Calculated properties

* Nb₈Os (space group I4/mmm, No. 139): DFT-PBEsol near-Fermi-level density of states (DOS, window half-width ≈ 0.2 eV) 0.947 states/eV per atom
* Fe₅Ni₄Si₃ (space group Imm2, No. 44), Imm2 order with 83% unlike pairs: hybrid DFT (HSE06) (remark: doubtful: it includes the strain energy of another functional's geometry) E − E(Imm2 order, 67% unlike pairs) 248.4 meV per atom